According to PBEsol at r²SCAN's lattice, the complex formed by an oxygen-for-fluorine substitution and a missing fluorine atom in cubic CaF₂ (charge 0, C2v symmetry) has an average O–Ca bond length over 4 bonds to the defect O of 2.235 angstrom.